Task: estimate the r2SCAN molecular dynamics result for the recoil ejection of Mo from the surface of monolayer of MoS₂ with S replaced by O at 2.9 per nm² (kick along the outward normal to Mo, 4 Mo-S and 2 Mo-O bonds to the surface, 1.66 Å below the highest atom, 1.40 nm² cell at 0 K, one trajectory at 19.8 eV recoil).
Answer: sphere-integrated magnetic moment on the Mo after 8.64 fs 0.00 Bohr magnetons, sphere-integrated magnetic moment on the Mo after 18.78 fs 1.33 Bohr magnetons, sphere-integrated magnetic moment on the Mo after 28.39 fs 2.40 Bohr magnetons, sphere-integrated magnetic moment on the Mo after 40.42 fs 2.93 Bohr magnetons, sphere-integrated magnetic moment on the Mo after 53.16 fs 3.18 Bohr magnetons and sphere-integrated magnetic moment on the Mo after 64.91 fs 3.38 Bohr magnetons

Q: What does r2SCAN molecular dynamics give for the recoil ejection of Mo from the surface of initially clean Mo(110) surface with N at a coverage of 4.8 × 10¹⁴ cm⁻² (out-of-plane outward kick to Mo, recoil energy 10.45 eV, surface bonds 10 Mo-Mo and 2 Mo-N, 0.94 Å below the highest atom, 0.84 nm² cell, T 0 K, one MD run)?
A: The sphere-integrated magnetic moment on the Mo after 109.38 fs is 4.17 Bohr magnetons, the sphere-integrated magnetic moment on the Mo after 140.26 fs is 4.43 Bohr magnetons, the sphere-integrated magnetic moment on the Mo after 182.36 fs is 4.49 Bohr magnetons and the sphere-integrated magnetic moment on the Mo after 241.31 fs is 4.55 Bohr magnetons.